DFT results

Formula; Theory; Remark; Result
YSe on O-terminated diamond(111); r²SCAN; -; areal energy density of the interface -5.76 J m-2
cubic LaN(100)/cubic PbSe(100); r²SCAN+rVV10; -; "W_sep 0.74 J m-2; smallest cross-interface atomic separation 2.48 Å; interface dipole potential step ΔV -1.42 eV"
V(100)/1L-WS2 junction; r²SCAN+rVV10 with HSE06 band edges; "the sheet didn't stay whole; this method failed a lab check: a barrier's change between two contacts, against spectra"; "electron barrier height 0.857 eV; hole barrier height 1.209 eV"
RhGe on 3C-SiC(001); r²SCAN with HSE06 band edges; this method failed its lab check; "electron barrier height 0.58 eV; hole barrier height 1.65 eV"